Relaxed structures from a DFT study of gaseous BCl2(NC4H8); name: dichloro(pyrrolidino)borane

They can include metastable forms and fragments. An ion may have rearranged or come apart. Learned potentials proposed many of the starting structures.

The neutral form of BCl2(NC4H8) (1 B, 4 C, 2 Cl, 8 H and 1 N atoms, singlet), relaxed in ωB97X-D3(BJ):
16
pbc="F F F"
B 0.06 1.618 -1.53
Cl 1.537 2.551 -1.811
Cl -1.37 2.007 -2.498
C 0.719 -1.108 0.886
C -0.793 -0.919 1.028
C -1.167 -0.199 -0.268
N 0.022 0.615 -0.581
C 1.167 0.212 0.257
H 1.229 -1.313 1.838
H 0.932 -1.944 0.201
H -1.013 -0.274 1.895
H -1.345 -1.861 1.159
H -1.355 -0.918 -1.084
H -2.058 0.437 -0.172
H 1.356 0.978 1.029
H 2.078 0.118 -0.349

The cation of BCl2(NC4H8) (1 B, 4 C, 2 Cl, 8 H and 1 N atoms, charge +1, doublet), relaxed in ωB97X-D3(BJ):
16
pbc="F F F"
B 0.067 1.674 -1.607
Cl 1.583 2.4 -1.931
Cl -1.404 2.086 -2.379
C 0.645 -1.275 0.752
C -0.727 -0.774 1.216
C -1.195 0.073 0.034
N 0.024 0.587 -0.563
C 1.195 -0.08 -0.026
H 1.308 -1.565 1.577
H 0.543 -2.142 0.079
H -0.635 -0.142 2.114
H -1.434 -1.582 1.445
H -1.682 -0.538 -0.758
H -1.891 0.9 0.245
H 1.687 0.666 0.636
H 1.916 -0.287 -0.833

The anion of BCl2(NC4H8) (1 B, 4 C, 2 Cl, 8 H and 1 N atoms, charge -1, doublet), relaxed in ωB97X-D3(BJ):
16
pbc="F F F"
B 0.092 1.652 -1.571
Cl 1.529 2.843 -1.416
Cl -1.514 2.561 -1.891
C 0.687 -0.883 1.161
C -0.838 -1.015 0.929
C -1.086 -0.245 -0.381
N 0.003 0.71 -0.441
C 1.177 -0.037 -0.03
H 0.892 -0.364 2.111
H 1.196 -1.861 1.204
H -1.397 -0.55 1.757
H -1.168 -2.065 0.858
H -1.051 -0.946 -1.248
H -2.058 0.266 -0.413
H 2.004 0.64 0.221
H 1.531 -0.705 -0.851

The neutral form of BCl(NC4H8) (1 B, 4 C, 1 Cl, 8 H and 1 N atoms, doublet), relaxed in ωB97X-D3(BJ):
15
pbc="F F F"
B 1.926 -1.034 1.058
Cl 3.095 -0.097 1.981
C -0.908 -0.211 -1.123
C -0.965 0.968 -0.147
C 0.405 0.923 0.537
N 0.794 -0.504 0.485
C -0.184 -1.276 -0.302
H -0.309 0.056 -2.009
H -1.898 -0.542 -1.468
H -1.157 1.934 -0.635
H -1.765 0.802 0.594
H 1.148 1.527 -0.008
H 0.382 1.281 1.577
H 0.325 -2.036 -0.911
H -0.89 -1.792 0.371

The cation of BCl(NC4H8) (1 B, 4 C, 1 Cl, 8 H and 1 N atoms, charge +1, singlet), relaxed in ωB97X-D3(BJ):
15
pbc="F F F"
B 1.877 -0.723 1.191
Cl 3.18 -1.227 2.043
C -0.903 -0.205 -1.107
C -1.065 0.96 -0.13
C 0.327 1.107 0.48
N 0.828 -0.317 0.513
C -0.056 -1.208 -0.327
H -0.371 0.119 -2.015
H -1.86 -0.65 -1.413
H -1.385 1.892 -0.615
H -1.8 0.714 0.653
H 0.999 1.688 -0.168
H 0.335 1.532 1.493
H 0.56 -1.865 -0.955
H -0.666 -1.817 0.356

The anion of BCl(NC4H8) (1 B, 4 C, 1 Cl, 8 H and 1 N atoms, charge -1, singlet), relaxed in ωB97X-D3(BJ):
15
pbc="F F F"
B 2.036 -1.175 0.843
Cl 3.071 0.199 1.78
C -0.884 -0.213 -1.133
C -0.933 0.98 -0.171
C 0.38 0.858 0.626
N 0.81 -0.539 0.468
C -0.216 -1.277 -0.261
H -0.235 0.018 -1.996
H -1.875 -0.511 -1.515
H -1.034 1.954 -0.679
H -1.803 0.869 0.502
H 1.157 1.534 0.235
H 0.245 1.123 1.689
H 0.248 -2.104 -0.816
H -0.968 -1.717 0.428
